Calculated properties

| crystal | symmetry | method | ΔH<sub>mix</sub> relative to TiTe (P-6m2) and HfTe (P-6m2) [meV atom⁻¹] |
|---|---|---|---|
| HfTi<sub>2</sub>Te<sub>3</sub> | P-62c, no. 190 | DFT-HSE06 | 15.90 |